Calculated properties

Task: estimate the PET-OMat-S (machine-learned potential) result for GeHf$_{2}$SiTi (Pmc2$_{1}$, No. 26).
Answer: Voigt–Reuss–Hill shear modulus 80.98 GPa, Hill-averaged Young's modulus 203.5 GPa, maximum zone-centre vibrational frequency of the computational cell 381.8 1/cm, mixing energy relative to Hf$_{2}$TiSi$_{2}$ and Hf$_{2}$TiGe$_{2}$ in the P4/mbm structure 0.897 meV atom⁻¹, ν$_{H}$ 0.257 and longitudinal sound speed in the polycrystalline material 5.104 km s⁻¹

Q: What does MS-B86bl give for a neutral Ta monovacancy in HS$_{2}$Ta (R3m, No. 160) (28-atom cell, μ$_{i}$ = μ$_{i}$(pure element)) (remark: doubtful: it includes the strain energy of another functional's geometry)?
A: The defect formation enthalpy ΔH$_{f}$ is 9.6 eV.

Task: estimate the r²SCAN result for Co$_{2}$Ir$_{2}$Ru (R$\bar{3}$m, No. 166).
Answer: electronic DOS in a window of about ±0.2 eV centered on the Fermi energy 1.078 states/eV per atom, spin polarization ratio near the Fermi energy -15.42 % and maximum atom-resolved spin moment 1.997 μB

Q: What does r²SCAN give for Tl substituting for Ga in VGa2Al8 (P-1) (1 in 6)?
A: The electronic DOS in a window of about ±0.4 eV centered on the Fermi energy is 0.398 states/eV per atom.

Q: What does r²SCAN give for a neutral Y vacancy (14-fold site) in Mg3Y4Ir (P4/mmm) (32-atom cell, from the pure elements)?
A: The defect formation enthalpy ΔH$_{f}$ is 1.8 eV.

Q: What does PBEsol give for ScZrZn2 (Fm-3m)?
A: The electronic DOS in a window of about ±0.2 eV centered on the Fermi energy is 0.916 states/eV per atom, the average v$_{F}$ is 2.541 10⁵ m/s, the Voigt–Reuss–Hill shear modulus is 45.90 GPa, the Hill-averaged Young's modulus is 119.4 GPa, the C$_{11}$ is 128.2 GPa and the C$_{12}$ is 85.43 GPa.

Task: estimate the r²SCAN+D3(BJ) result for O$_{4}$TaTi (P2$_{1}$/c, No. 14).
Answer: electronic DOS in a window of about ±0.4 eV centered on the Fermi energy 0.222 states/eV per atom, spin polarization ratio near the Fermi energy 79.72 % and maximum atom-resolved spin moment 0.694 μB

Task: estimate the HISS result for MgRhZn (I4mm, No. 107).
Answer: electronic DOS in a window of about ±0.4 eV centered on the Fermi energy 0.207 states/eV per atom